We ran RPBE ΔSCF on r²SCAN+rVV10 geometries on a C atom (bonded to 4 C; one of 2 alike) of intact adsorbed 2,2,6,6-tetramethyl-3,5-heptanedione (enol) on pristine copper (111) substrate (coverage 0.67 × 10¹⁴ cm⁻²) (remark: not checked against measurements) and found that its core-level C 1s binding-energy shift (relative to C bonded to 4 C in gaseous Hthd, a mean over 2 such atoms, after adding the adsorbate-free surface's work function) is -0.68 eV.
We ran DD-r²SCAN on a defect pair of a substitutional O impurity at the N site and a Ga vacancy defect in wurtzite gallium nitride [P6$_{3}$mc] (μ$_{tot}$(q = -1) = 1 μB, μ$_{tot}$(q = -2) = 0 μB) and found that its (-1/-2) double acceptor level above the valence band is 2.13 eV and its (-1/-2) double acceptor level below the conduction band is 1.56 eV.